Simulation summary

When tetragonal FeCo2Rh (I-4m2, #119) is calculated with DFT (PBEsol), the formation energy is 0.1 eV atom⁻¹. We ran r2SCAN meta-GGA on PdGaCl6 (P-1) and found that its formation energy is -0.8 eV atom⁻¹. When monoclinic PtCu5 (C2/m, #12) is calculated with optPBE-vdW, the formation energy is -0.1 eV atom⁻¹. When orthorhombic Sc2SbSe (Pmmn, #59) is calculated with r2SCAN+D3(BJ)-ATM, the formation energy is -1.5 eV atom⁻¹. We ran HSE06 hybrid DFT on AuIF6 (Immm) (remark: doubtful: it includes the strain energy of another functional's geometry) and found that its formation energy is -1.2 eV atom⁻¹. When Ni2Au4Cu3Sn3 (P3m1) is calculated with DFT (PBEsol), the formation energy is 0.0 eV atom⁻¹. We ran rev-vdW-DF2 on monoclinic VPtS2Se2 (Pm, #6) and found that its formation energy is -0.6 eV atom⁻¹. When tetragonal Mg4PbP2Bi2 (P4/mmm, #123) is calculated with PET-OMat-S (machine-learned potential), the formation energy is -0.2 eV atom⁻¹. We ran PET-MAD-S 1.6 (machine-learned potential) on tetragonal In3BiTe4 (I4/mmm, #139) and found that its formation energy is -0.3 eV atom⁻¹. We ran r2SCAN meta-GGA on V2NiAs (P21/m) and found that its formation energy is -0.3 eV atom⁻¹. When tetragonal Zr4Hf5Ti3V4 (I4mm, #107) is calculated with TM (remark: doubtful: it includes the strain energy of another functional's geometry), the formation energy is 0.1 eV atom⁻¹. When cubic TiRuRhIn (F-43m, #216) is calculated with r2SCAN meta-GGA, the formation energy is -0.7 eV atom⁻¹. We ran r2SCAN meta-GGA on a sheet of LiC12 and found that its formation energy is -0.1 eV atom⁻¹. When cubic PbGe3Te4 (Pm-3m, #221) is calculated with DFT (PBEsol), the formation energy is -0.1 eV atom⁻¹. When tetragonal Cu2CaGeSe4 (I-42m, #121) is calculated with r2SCAN meta-GGA, the formation energy is -0.7 eV atom⁻¹. When Ag5PO4Te (P4/nmm) is calculated with r2SCAN+D4, the formation energy is -1.0 eV atom⁻¹. We ran DFT-LDA on LuAgOSe (P4/nmm) and found that its formation energy is -2.0 eV atom⁻¹. When trigonal ZnAsP (P3m1, #156) is calculated with DFT-LDA, the formation energy is 0.1 eV atom⁻¹. We ran HSE06 hybrid DFT on tetragonal Ca2MgAg4Zn3 (P-4m2, #115) and found that its formation energy is -0.2 eV atom⁻¹. We ran DFT (PBEsol) on tetragonal BeCo2Si (P4/mmm, #123) and found that its formation energy is -0.6 eV atom⁻¹. When tetragonal WFe2Pt (I-4m2, #119) is calculated with HSE06 hybrid DFT (remark: doubtful: it includes the strain energy of another functional's geometry), the formation energy is 0.0 eV atom⁻¹. When trigonal InB2P2Sb (P3m1, #156) is calculated with DFT (PBEsol), the formation energy is 0.2 eV atom⁻¹. We ran HSE06 hybrid DFT on rhombohedral La2Sb2Te3 (R-3m, #166) (remark: doubtful: it includes the strain energy of another functional's geometry) and found that its formation energy is -0.3 eV atom⁻¹. We ran SevenNet-l3i5 (machine-learned potential) on an ultrathin sheet of Bi5P (remark: doubtful: it relaxed to a cell whose proportions differ from the given one's by over 8%) and found that its formation energy is 0.1 eV atom⁻¹. When orthorhombic CaV2O5 (Pmmn, #59) is calculated with BEEF-vdW (remark: not the ground state; doubtful: it includes the strain energy of another functional's geometry), the formation energy is -2.7 eV atom⁻¹. We ran PET-OMat-S+D3(BJ) (machine-learned potential) on triclinic HgGa2SSe3 (P1, #1) and found that its formation energy is -0.5 eV atom⁻¹. We ran HSE06 hybrid DFT on orthorhombic Hf2PdO (Cmcm, #63) and found that its formation energy is -1.5 eV atom⁻¹. We ran HSE06 hybrid DFT on Mg3ZnSeS2Te (Fmm2) and found that its formation energy is -1.2 eV atom⁻¹. We ran r2SCAN meta-GGA on CdLaAu2Zn2 (P-3m1) and found that its formation energy is -0.5 eV atom⁻¹. When tetragonal Sr2Ca2PBiO (I4mm, #107) is calculated with SevenNet-0+D3(BJ) (machine-learned potential), the formation energy is -1.7 eV atom⁻¹. When Sn5C4O (R-3m) is calculated with HSE06 hybrid DFT, the formation energy is 0.9 eV atom⁻¹. We ran SevenNet-0 (machine-learned potential) on tetragonal Co4Ru5 (I4/mmm, #139) and found that its formation energy is 0.1 eV atom⁻¹.